DFT results

When Mg₂TaN₂ (P3̄m1, No. 164) is calculated with r²SCAN+rVV10, the crystal density is 6.90 g/cm^3, the energy relative to competing phases is 181 meV per atom, the atomisation energy per atom is 5.27 eV atom⁻¹ and the Fermi-level density of states is 0.29 per eV per atom.

We ran r²SCAN+rVV10 on Ga₄As₂S₃ (Cmc2₁, No. 36) and found that its crystal density is 4.31 g/cm^3, its energy relative to competing phases is 22 meV per atom and its atomisation energy per atom is 3.68 eV atom⁻¹.

When Si3N4 (Fd-3m) is measured, the density is 3.93 g/cm³ (γ, powder, X-ray density, X-ray diffraction). When Si3N4 (α, P31c) is measured, the cohesive energy is 3993.2 kJ/mol. When γ-trisilicon tetranitride is calculated with r²SCAN+rVV10, the crystal density is 4.05 g/cm^3, the energy relative to competing phases is 136 meV per atom and the atomisation energy per atom is 6.01 eV atom⁻¹.

When LiLuTi2O6 (Pnma) is calculated with DFT-r2SCAN, the crystal density is 6.17 g/cm^3 and the atomisation energy per atom is 6.58 eV atom⁻¹.